At the PBE level, orthorhombic Nd<sub>2</sub>CoNiGa<sub>2</sub> (Pmc2<sub>1</sub>) shows a bulk modulus of 82 GPa.
According to PBE, cubic CoOsO<sub>4</sub> (F-43m) has a volume of 24.6 Å³ per atom.
According to r²SCAN, tetragonal ordered Sr<sub>1.5</sub>Ca<sub>1.5</sub>Cd (P4/mmm) has a formation energy of -0.17 eV per atom.
According to r²SCAN+U+rVV10, K3Fe4Cl12 (P1) has a density of 2.82 g/cm³ and an energy above competing phases of 48 meV/atom.
At the PBE level, tetragonal Cs<sub>4</sub>Pb<sub>4</sub>Sn<sub>5</sub> (I4) (spin-paired calculation) shows a volume of 49.6 Å³ per atom.
According to r²SCAN+U, rhombohedral CuBe<sub>2</sub>CrO<sub>4</sub> (R-3m) has a largest atomic moment of 2.35 μB, a magnetisation of 0.00 T and a lead of parallel spins over the best other order of -99 meV per magnetic atom.
According to r²SCAN, tetragonal Mg<sub>6</sub>Ti<sub>8</sub>Nb<sub>4</sub>N<sub>17</sub> (I4<sub>1</sub>/a) has a density of 5.33 g/cm³, an energy above competing phases of 81 meV/atom, a cohesive energy of 5.93 eV/atom and a states at Fermi level of 0.28 per eV per atom.
At the PBE level, monoclinic LaCuTeSe (P2<sub>1</sub>/c) shows a net magnetic moment of 0.00 μB per atom.
At the r²SCAN level, cubic Na<sub>3</sub>Sb (Fm-3m) shows a bulk modulus of 24 GPa.
According to RPBE against the same mixture, tetragonal Al<sub>3</sub>B<sub>2</sub>P<sub>3</sub>O<sub>12</sub>(PO<sub>4</sub>)<sub>2</sub> (I-4) (compare: mixture) has an energy in RPBE above the mixture of its competing phases of 16 meV per atom.
According to r²SCAN, orthorhombic ZrIrGa<sub>2</sub> (Cmcm) has a density of 10.58 g/cm³, a cohesive energy of 5.39 eV/atom and a states at Fermi level of 0.38 per eV per atom.
At the r²SCAN+U level, Cs2CrTiCl6 (C2/m) shows a calculated least direct gap of 1.17 eV.